Computed values

[r2SCAN meta-GGA] Sr2PdAgP2 (strontium palladium silver phosphide) (space group P-6m2, no. 187): interband ε2 (0.5 eV) = 8.7, interband ε2 (0.75 eV) = 16, interband ε2 (1 eV) = 10, interband ε2 (1.25 eV) = 0.74, interband ε2 (1.5 eV) = 0.33, interband ε2 (2 eV) = 4.6
[r2SCAN meta-GGA] Nb4Mn3Ru (space group Pmmm): interband ε2 (3 eV) = 28, interband ε2 (5 eV) = 18